| compound | symmetry | case | method | result | experiment |
|---|---|---|---|---|---|
| ordered GaSe$_{0.75}$S$_{0.25}$ | C2/m, monoclinic | 2D slab, 1 monolayer | HSE06+BSE | binding energy of the lowest direct exciton 0.623 eV | - |
| β-tridymite SiO2 | P63/mmc | - | HSE06+BSE | binding energy of the lowest direct exciton 1.479 eV; refractive index at 589 nm with excitons 1.461 | refractive index 1.47 (tridymite, mean index, high-temperature form); SiO2 (α-quartz, P3121): exciton binding energy 0.6 eV (single crystal, approximate, absorption edge minus first exciton peak) |
| KLiTa$_{2}$O$_{6}$ | R3, rhombohedral | - | HSE06+BSE | binding energy of the lowest direct exciton 0.607 eV; refractive index at 589 nm with excitons 2.231 | - |
| Sn2Ge2S3Se5 | Pm | sheet, 1 layer | HSE06+BSE | binding energy of the lowest direct exciton 0.566 eV | - |
| SrGaF$_{5}$ | C2/c, monoclinic | - | HSE06+BSE | binding energy of the lowest direct exciton 2.092 eV; energy of the lowest bright exciton 6.462 eV; refractive index at 589 nm with excitons 1.474 | - |
| 14H polytype of PbI$_{2}$ | - | 2D slab, 1 monolayer | HSE06+BSE | binding energy of the lowest direct exciton 0.847 eV; energy of the lowest bright exciton 2.950 eV | - |
| YAgS$_{2}$ | P3m1, trigonal | (11$\bar{2}$0) slab, 4.0 Å thick | HSE06+BSE | binding energy of the lowest direct exciton 1.335 eV; energy of the lowest bright exciton 2.142 eV | - |
| VGeO4 | I41md | - | HSE06+BSE | binding energy of the lowest direct exciton 1.733 eV; energy of the lowest bright exciton 2.403 eV | - |
| CsBH$_{4}$ | F$\bar{4}$3m, cubic | (001) slab, 3.6 Å thick | HSE06+BSE | binding energy of the lowest direct exciton 2.490 eV; energy of the lowest bright exciton 3.779 eV | - |
| WSTe | R3m, rhombohedral | 2D slab, 1 monolayer | G0W0+BSE | binding energy of the lowest direct exciton 0.479 eV; energy of the lowest bright exciton 2.032 eV | - |
| rutile HfO2 | P42/mnm | - | HSE06+BSE | binding energy of the lowest direct exciton 0.552 eV; refractive index at 589 nm with excitons 2.088 | HfO2 (phase not stated): refractive index 1.95 (infrared) |
| rhombohedral WS$_{2}$ | - | 2D slab, 1 monolayer | G0W0+BSE | binding energy of the lowest direct exciton 0.527 eV; energy of the lowest bright exciton 2.354 eV | - |